Simulation summary

DFT (r2SCAN) predicts that CaNi2SiP (space group P4/nmm, no. 129) has a calculated E_gap of 0.00 eV.